Computed values

When Pd3Bi2 (P-6m2, No. 187) is calculated with r2SCAN meta-GGA, the rigidity modulus is 7 GPa and the elastic modulus is 20 GPa.
We ran r2SCAN meta-GGA on LiMn3CrO8 (R3m, No. 160) and found that its ρ is 4.38 g/cc, its energy relative to the most stable decomposition products is 33 meV per atom and its cohesive energy is 5.02 eV per atom.
When TiReB (Cmcm, No. 63) is calculated with DFT (PBE), the rigidity modulus is 183 GPa and the elastic modulus is 450 GPa.
When LiLu2NbO6 (P21/c, No. 14) is calculated with HSE06 hybrid DFT, the calculated energy gap is 5.25 eV.